Computed values

| crystal | case | method | remark | gallium-71 quadrupolar coupling C_Q [MHz] | asymmetry ηQ of the quadrupole coupling tensor |
|---|---|---|---|---|---|
| low-density amorphous structure of InGaZnO4 at 5.24 grams per cubic centimetre | Ga atom (neighbours O at 1.80, 1.86 and 1.88 Å; H at 1.64 Å; nearest metal Zn at 2.98 Å; 1.64 Å from the defect) at an O vacancy holding two H (charge 0; as two H on metals; the missing O was bonded to 2 Ga and 1 Zn; nearest metals Ga at 1.7 Å, Ga at 1.9 Å, Zn at 3.4 Å, In at 3.9 Å and Ga at 4.1 Å) | LAK on r²SCAN geometries | such values missed their lab check; a learned potential made the glass | 13.5 | 0.87 |